Calculated properties

According to RPBE at r²SCAN's lattice, a pair made of a substitutional carbon impurity at the oxygen site and a substitutional carbon impurity at the aluminum site in corundum (alumina) (charge -1, C1 symmetry, local vibrational mode: the 3rd highest of 3) (remark: its lab check passed, but had no case like this; may lie within the host's longitudinal optical band) has a harmonic wavenumber ν̃ of 905 cm^-1. According to rev-vdW-DF2, the band of the bend of H bonded to Ge and Si (the higher in wavenumber of 2 such; one mode per cell) at the reacting site after the step Cl* + H* → HCl(g) (with both atoms from the first of two neighbouring top atoms that aren't dimerised (SiH-Cl and GeH-H); each site atom also has an outer H) on otherwise H-covered Si(001)-2×1 (2.4 nm² cell) (remark: the product may have lower forms) has a band position (harmonic approximation) of 695 cm^-1.